First-principles data

Calculations on KTbTe2 (#166) with r2SCAN+rVV10 yield a density of 5.35 g/cm³ and an energy above competing phases of -160 meV/atom. Calculations on HgAs2O6 (#162) with r2SCAN+rVV10 yield a density of 7.25 g/cm³, an energy above competing phases of -71 meV/atom and a cohesive energy of 3.87 eV/atom.